Simulation summary

| Crystal | Symmetry | Case | Theory | Result |
|---|---|---|---|---|
| (010) monoclinic RuCoNi surface | P21/m, monoclinic | film thickness 5.1 Å | GGA-PBEsol | near-Fermi-level density of states (DOS, window half-width ≈ 0.2 eV) 1.620 states/eV per atom; degree of spin polarisation around EF -15.74 %; maximum spin magnetic moment on a single atom 1.612 μ_B |
| Li4Mg | C2/m | - | GGA-PBE | near-Fermi-level density of states (DOS, window half-width ≈ 0.2 eV) 0.502 states/eV per atom |